[r2SCAN+rVV10] Sr8PtN4 in R-3m: D(EF) with spin-orbit interaction = 0.13 per eV per atom
[r2SCAN meta-GGA] Y2MgHf in P4/mmm: D(EF) with spin-orbit interaction = 0.49 per eV per atom, cohesive energy with SOC = 3.94 eV atom⁻¹
[r2SCAN meta-GGA] Ti4GeC2Bi in P-6m2: D(EF) with spin-orbit interaction = 0.56 per eV per atom
[r2SCAN+rVV10] NiTh5Se4 in I4/m: D(EF) with spin-orbit interaction = 0.64 per eV per atom
[r2SCAN meta-GGA] HfCoAl in P-62m: D(EF) with spin-orbit interaction = 0.56 per eV per atom, cohesive energy with SOC = 5.27 eV atom⁻¹
[r2SCAN meta-GGA] LaSc2Au4Zn in R-3m: D(EF) with spin-orbit interaction = 0.57 per eV per atom
[r2SCAN meta-GGA] FeNi5Sb in P4/mmm: D(EF) with spin-orbit interaction = 0.61 per eV per atom
[r2SCAN meta-GGA] Y3Au2Si4 in C2/m: D(EF) with spin-orbit interaction = 0.37 per eV per atom
[r2SCAN meta-GGA] MnAuZn2 in Fm-3m: D(EF) with spin-orbit interaction = 0.27 per eV per atom
[r2SCAN meta-GGA] Ta3RhAl2C in Fd-3m: D(EF) with spin-orbit interaction = 0.31 per eV per atom, cohesive energy with SOC = 6.87 eV atom⁻¹
[r2SCAN meta-GGA] Li4RhAgSn2 in P-4m2: D(EF) with spin-orbit interaction = 0.35 per eV per atom
[r2SCAN meta-GGA] Ir2B3 in P63/mmc: D(EF) with spin-orbit interaction = 0.21 per eV per atom, cohesive energy with SOC = 6.41 eV atom⁻¹
[r2SCAN+rVV10] IrBrCl3 in Cc: D(EF) with spin-orbit interaction = 0.46 per eV per atom
[r2SCAN meta-GGA] Cu5Te6 in C2/m: D(EF) with spin-orbit interaction = 0.50 per eV per atom
[r2SCAN meta-GGA] HfTaCo in Fmmm: D(EF) with spin-orbit interaction = 0.74 per eV per atom, cohesive energy with SOC = 6.24 eV atom⁻¹
[r2SCAN meta-GGA] Ti3WCu2 in P4/mmm: D(EF) with spin-orbit interaction = 0.74 per eV per atom, cohesive energy with SOC = 4.93 eV atom⁻¹
[r2SCAN+U] TlNi2IrO6 in R3: D(EF) with spin-orbit interaction = 0.15 per eV per atom
[r2SCAN meta-GGA] BaAu3GaAl in Cmcm: D(EF) with spin-orbit interaction = 0.41 per eV per atom
[r2SCAN meta-GGA] Hf2ZnAl2 in C2/m: D(EF) with spin-orbit interaction = 0.52 per eV per atom, cohesive energy with SOC = 4.52 eV atom⁻¹
[r2SCAN meta-GGA] Zr2PdPtGa2 in P-6m2: D(EF) with spin-orbit interaction = 0.40 per eV per atom
[r2SCAN meta-GGA] Ra2NiCoS4 in P4mm: D(EF) with spin-orbit interaction = 0.29 per eV per atom
[r2SCAN meta-GGA] LaPt2Sb2 in P21/m: D(EF) with spin-orbit interaction = 0.34 per eV per atom
[r2SCAN meta-GGA] Sc3IrGe2 in Pnma: D(EF) with spin-orbit interaction = 0.37 per eV per atom
[r2SCAN+rVV10] Te3Se in P4/mmm: D(EF) with spin-orbit interaction = 0.53 per eV per atom